Calculated properties

When a two-dimensional (2D) nanosheet of boron nitride (+1% in-plane biaxial strain) is calculated with DFT-r2SCAN, the lowest optical phonon frequency at Γ (imaginary shown as negative) is 831.3 cm-1.